DFT results

Crystal  Method  Remark  ΔE_seg (reference: same defect in bulk TaN, negative = segregation favored) [eV]
diffusion of the pair of substitutional Al and a vacancy on Ta sites along the (0001) twin boundary in WC-type TaN  GGA-PBEsol  not checked against measurements; not relaxed in its magnetic state  -1.42